Computed values

Crystal	Space group	Case	Functional	Remark	Result
Fe-Co-Pt compound Fe2CoPt3	#65	pressure: 10 GPa	r2SCAN	-	DOS near EF (about ±0.4 eV) 0.622 states/eV per atom; spin polarization P close to the Fermi level -51.71 %; max. atomic spin moment ms 3.268 Bohr magnetons
indium aluminum phosphide (In2AlP3)	#44	cell parameters taken from In2AlAs3	r2SCAN	-	lowest optical-branch frequency at the BZ center (negative for an imaginary mode) 75.75 cm-1
Cd3Mg2S4Se	#119	-	PET-OMat-S (machine-learned potential)	without LO-TO splitting	ω_max(Γ) 348 cm-1
Fe4C2AsSe	P-6m2	-	RPA@PBEsol	doubtful: it includes the strain energy of another functional's geometry	ΔHf 0.23 eV per atom
Si4CN3	Cmmm	-	MS0	-	cell volume per atom 9.1 Å³ per atom
AgNCO	R3m	-	HSE06	-	volumetric mass density 3.873 g cm⁻³; average nearest-neighbor distance ⟨dNN⟩ 1.492 Å; unit cell dimension a 3.800 Å; c-axis lattice parameter 15.41 Å; ⟨dNN⟩ (Ag site, 6-fold coordination) 2.616 Å
Ti-V-Mo compound Ti2VMo2	#166	pressure: 4 GPa	LDA	-	calculated energy band gap 0.00 eV
Ni5SnSb	P4/mmm	-	vdW-DF-cx	-	DOS near EF (about ±0.2 eV) 0.555 states/eV per atom
Ga8P4As3Sb	P3m1	+1% uniaxial strain along [11-20]	HSE06	-	calculated energy band gap 0.30 eV
SiP2O6F2	#147	-	mBEEF	-	electron effective mass m* 0.56 m₀
tin selenide (Sn3Se4)	#12	-	MACE-MPA-0 (machine-learned potential)	-	lowest optical-branch frequency at the BZ center (negative for an imaginary mode) 44.87 cm-1
Sr2Cs2PAs	#99	-2.25% equibiaxial strain in (001)	PBE0	-	calculated energy band gap 2.59 eV
Ta3W4	R3m	-	EAM (force field)	without LO-TO splitting	ω_max(Γ) 185 cm-1
SrIr2Si2	I4/mmm	-	PBEsol	-	second-order elastic constant C33 157.6 GPa; second-order elastic constant C44 93.27 GPa; Hill-averaged Poisson ratio 0.203; vL (polycrystal) 5.003 km/s; vt (polycrystal) 3.054 km/s; Debye temperature (elastic) 387.1 K
Pd-Au-Ga compound Pd3Au2Ga2	#12	uniaxial [001] strain of -2%	HSE12s	doubtful: the cells may differ in a second way, such as a distortion that only some of them made, so their differences needn't come from the stated change	DOS near EF (about ±0.2 eV) 0.264 states/eV per atom; strain energy Es -1.727 meV per atom; uniaxial stress σ (positive in tension) -0.665 GPa
RuPd2NiSi4	Pm	-	vdW-DF3-opt1	-	DOS near EF (about ±0.2 eV) 0.244 states/eV per atom
La-Co-Cu compound La4Co2Cu	#166	-	PBEsol	-	DOS near EF (about ±0.2 eV) 0.810 states/eV per atom
Hf-Zr-Pt-Cu compound Hf3Zr3PtCu	#146	-	PET-OMat-S (machine-learned potential)	-	second-order elastic constant C44 53.73 GPa; Hill-averaged Poisson ratio 0.363; vL (polycrystal) 3.798 km/s; vt (polycrystal) 1.759 km/s; Debye temperature (elastic) 217.4 K
AlB2N2Sb	#44	-	PBEsol	-	DOS near EF (about ±0.2 eV) 0.184 states/eV per atom
Au-Ag-Co-In compound AuAgCo2In2	#156	-	PET-OMat-S (machine-learned potential)	without LO-TO splitting	ω_max(Γ) 178 cm-1
NiAs-type CrS	-	cell parameters taken from TiS	HSE06	-	calculated energy band gap 0.00 eV
CS2	#64	-	r2SCAN+D3(BJ)	doubtful	directionally averaged hole effective mass (harmonic mean) 1.219 m₀
Ga2AlAs3	F222	on the lattice of Ga2AlSb3	r2SCAN	-	DOS near EF (about ±0.2 eV) 0.379 states/eV per atom
Co2Pt3Ni2	I4mm	+2.4% uniaxial strain along [110], other dimensions held	EAM (force field)	-	strain energy Es 6.218 meV per atom; uniaxial stress σ (positive in tension) 6.487 GPa
Ga7InSe5S3	#156	-4.5% biaxial (0001) strain at constant perpendicular cell length	HSE06+D3	-	average nearest-neighbor distance ⟨dNN⟩ 2.387 Å; minimum first-shell distance around Ga 2.320 Å; maximum distance from Ga to its first-shell neighbors 2.605 Å
beryllium zinc telluride (BeZnTe2)	#115	+0.75% equibiaxial strain in (001)	PET-OMat-S+D3(BJ) (machine-learned potential)	-	strain energy Es 0.697 meV per atom; average of the two in-plane principal stresses (tension taken as positive) 0.577 GPa
Sb4S2TeSeCl4	#8	-	M06-SX	-	calculated direct gap Eg,dir 2.374 eV
W3NbS4Se4	#44	-	PBEsol+DMFT	-	maximum long-time d-shell magnetic moment in the paramagnetic phase 0.134 Bohr magnetons; instantaneous d-shell moment (maximum over sites) 1.693 Bohr magnetons; quasiparticle mass enhancement 1.040
Hf-Ir compound HfIr7	#225	-	PBEsol	-	DOS near EF (about ±0.2 eV) 0.734 states/eV per atom; Voigt–Reuss–Hill shear modulus 202.8 GPa; E_Hill 508.8 GPa; second-order elastic constant C11 549.5 GPa; second-order elastic constant C12 242.7 GPa; second-order elastic constant C44 244.6 GPa
yttrium ruthenium thallium germanide (Y3RuTl3Ge2)	#189	-	PBEsol	-	bulk modulus B 86 GPa
zirconium titanium arsenide (Zr3TiAs4)	#156	-	r2SCAN	-	second-order elastic constant C33 216.8 GPa; second-order elastic constant C44 113.9 GPa; Hill-averaged Poisson ratio 0.257; vL (polycrystal) 5.831 km/s; vt (polycrystal) 3.337 km/s; Debye temperature (elastic) 408.9 K
CO2	#225	pressure: 4 GPa	sX-LDA	-	calculated energy band gap 0.00 eV